Computed values

Crystal; Symmetry; System; Method; Remark; Result
Mg2SnS4; P-3m1; -; TASK; -; mean electron mass 0.54 m_e
Ce2CN2O2; P-3m1; -; PBEsol+SOC; -; net moment 0.3 μB/atom
Sr2HgAsSb; Cmc21; -0.5% equibiaxial strain in (001); DFT-HSE06; -; volume 31 Å³/atom
Nb3Si5C8; P3m1; pressure: 4 GPa; DFT-r2SCAN; -; "lattice constant a 3.163 Å; lattice constant c 21.45 Å; density 4.602 g/cm³; mean distance to the nearest neighbour 1.925 Å; shortest distance from Nb to its first shell of neighbours 2.020 Å; longest distance from Nb to its first shell of neighbours 2.197 Å"
BaTiAs2O8; P-3; (0001) in-plane biaxial strain of +4.5%, no out-of-plane cell relaxation; r²SCAN+rVV10; -; computed band gap 3.1 eV
Ca3Al3Sn2NbO14; P321; -; DFT-HSE06; -; computed smallest direct gap 4.867 eV
GaAl2Bi3; P3m1; -; PET-OMat-S (machine-learned potential); -; lowest optical phonon at the zone centre (negative if imaginary) 21.27 cm⁻¹
MnCrP2; P63/mmc; -; r²SCAN-L; doubtful; energy of formation -0.5 eV/atom
CoAgRu6; P2/m; -; AM05; -; net moment 0.2 μB/atom
Rh3IrAl4; P4/mmm; -2% equibiaxial strain in (110); DFT-PBEsol; -; "density of states within about 0.2 eV of the Fermi level 0.290 states/eV per atom; energy relative to the unstrained cell 14.78 meV/atom; mean in-plane stress, positive in tension -9.360 GPa"
Al7P2As3Bi2; R3m; -0.8% biaxial strain in the (0001) plane; SevenNet-0 (machine-learned potential); -; "energy relative to the unstrained cell 0.887 meV/atom; mean in-plane stress, positive in tension -0.729 GPa"
Li4OBr2; I4/mmm; -; DFT-PBEsol; -; volume 15 Å³/atom